DFT results

Q: What does r2SCAN give for vacancy-mediated migration of Sb in Zr (P63/mmc, No. 194) (substitutional on the Zr site, paired with V_Zr)?
A: The magnetic moment of Sb (in the lowest state) is 0 μB, the relaxation volume (in the lowest state) is -15.0 Å³ and the shortest Sb-Zr distance (in the lowest state) is 3.10 Å.